amorphous ternary oxide containing indium and gallium in a mole ratio of 1 to 5, O atom (bonded to 1 In and 2 Ga at 1.81 to 2.28 Å), non-defective cell, melt-quench realization 3; HSE06 on r2SCAN geometries (remark: such values missed their lab check; a learned potential made the glass; the sign means little, as η is near 1); quadrupole coupling C_Q of ¹⁷O: 5.53 MHz
amorphous ternary oxide containing indium and zinc in a mole ratio of 1 to 3, O atom (bonded to 1 In and 3 Zn; 3.08 Å from the defect) at an O vacancy (charge +2; the missing O was bonded to 1 In and 3 Zn; nearest metals Zn at 2.4 Å, In at 2.4 Å, Zn at 2.5 Å, Zn at 2.7 Å and Zn at 2.9 Å); DFT-r2SCAN (remark: such values missed their lab check; a learned potential made the glass); quadrupole coupling C_Q of ¹⁷O: 2.32 MHz; field-gradient asymmetry η: 0.70
a-InGaZnO₄ (low density, 5.24 g/cc), O atom (bonded to 1 Ga and 2 Zn; 3.14 Å from the defect) at an O vacancy (charge +2; the missing O was bonded to 1 In, 1 Ga and 1 Zn; nearest metals Ga at 2.4 Å, In at 2.5 Å, Zn at 2.6 Å, Ga at 2.8 Å and Zn at 3.3 Å); LAK on r2SCAN geometries (remark: such values missed their lab check; a learned potential made the glass); quadrupole coupling C_Q of ¹⁷O: 4.65 MHz
amorphous 2:3:1 indium-gallium-zinc oxide, O atom (bonded to 1 In and 2 Ga; 3.34 Å from the defect) at an O vacancy holding one H (charge -1; as H on metal; the missing O was bonded to 2 In and 2 Ga; nearest metals In at 1.6 Å, In at 2.1 Å, Ga at 2.2 Å, Ga at 2.3 Å and Zn at 3.4 Å); HSE06 on r2SCAN geometries (remark: such values missed their lab check; a learned potential made the glass; metals trap two of the electrons, and in HSE06 such forms are almost never as stable as charge +1); quadrupole coupling C_Q of ¹⁷O: 3.73 MHz
amorphous ternary oxide containing indium and zinc in a mole ratio of 1 to 5, O atom (bonded to 4 Zn at 1.88 to 2.02 Å) (the lower in coupling of 2 such), non-defective cell, melt-quench realization 6; DFT-r2SCAN (remark: such values missed their lab check; a learned potential made the glass; the sign means little, as η is near 1); quadrupole coupling C_Q of ¹⁷O: -2.20 MHz; field-gradient asymmetry η: 0.96
amorphous In-Ga-Zn oxide (In:Ga:Zn = 3:1:1), O atom (bonded to 3 In and 1 Zn; 3.77 Å from the defect) at an O vacancy (charge 0; the missing O was bonded to 3 In; nearest metals In at 1.7 Å, In at 1.9 Å, In at 2.0 Å, In at 3.6 Å and Zn at 3.7 Å); LAK on r2SCAN geometries (remark: such values missed their lab check; a learned potential made the glass); quadrupole coupling C_Q of ¹⁷O: -1.88 MHz
amorphous In-Ga-Zn oxide (In:Ga:Zn = 5:1:6), O atom (bonded to 2 In and 2 Zn at 2.00 to 2.10 Å), defect-free, quenched sample 5; DFT-r2SCAN (remark: such values missed their lab check; a learned potential made the glass); quadrupole coupling C_Q of ¹⁷O: 3.07 MHz; field-gradient asymmetry η: 0.85
amorphous 3:2:1 indium-gallium-zinc oxide, O atom (bonded to 2 In and 1 Ga at 1.88 to 2.28 Å), non-defective cell, melt-quench realization 5; DFT-r2SCAN (remark: such values missed their lab check; a learned potential made the glass); quadrupole coupling C_Q of ¹⁷O: 5.34 MHz; field-gradient asymmetry η: 0.53
amorphous 2:1:2 indium-gallium-zinc oxide, O atom (bonded to 2 In and 2 Zn; 3.14 Å from the defect) at an O vacancy holding one H (charge -1; as H on metal; the missing O was bonded to 1 In, 1 Ga and 1 Zn; nearest metals Ga at 1.5 Å, Zn at 1.9 Å, In at 2.0 Å, Zn at 3.4 Å and Zn at 3.7 Å); HSE06 on r2SCAN geometries (remark: such values missed their lab check; a learned potential made the glass; it may ionize in a larger cell; metals trap two of the electrons, and in HSE06 such forms are almost never as stable as charge +1); quadrupole coupling C_Q of ¹⁷O: 2.06 MHz
amorphous 1:2:1 indium-gallium-zinc oxide, O atom (bonded to 1 In and 2 Ga; 3.61 Å from the defect) at interstitial H (charge +1; as a hydroxyl; nearest metals Ga at 2.4 Å, Ga at 2.8 Å, Ga at 2.8 Å, Zn at 2.8 Å and Ga at 2.9 Å); LAK on r2SCAN geometries (remark: such values missed their lab check; a learned potential made the glass; includes a lasting rearrangement of the glass); quadrupole coupling C_Q of ¹⁷O: 5.42 MHz
amorphous ternary oxide containing indium and gallium in a mole ratio of 1 to 2, O atom (bonded to 2 In and 1 Ga; 2.94 Å from the defect) at an O vacancy (charge 0; the missing O was bonded to 1 In and 2 Ga; nearest metals In at 1.6 Å, Ga at 1.7 Å, Ga at 2.4 Å, Ga at 3.2 Å and Ga at 3.7 Å); HSE06 on r2SCAN geometries (remark: such values missed their lab check; a learned potential made the glass); quadrupole coupling C_Q of ¹⁷O: 5.95 MHz
amorphous 1:3:2 indium-gallium-zinc oxide, O atom (bonded to 2 Ga and 1 Zn; 3.27 Å from the defect) at interstitial H (charge -1; as a hydroxyl; nearest metals Ga at 2.5 Å, Zn at 2.5 Å, Zn at 2.6 Å, Ga at 2.7 Å and In at 2.9 Å); HSE06 on r2SCAN geometries (remark: such values missed their lab check; a learned potential made the glass; metals trap two of the electrons, and in HSE06 such forms are almost never as stable as charge +1; includes a lasting rearrangement of the glass; the sign means little, as η is near 1); quadrupole coupling C_Q of ¹⁷O: -2.49 MHz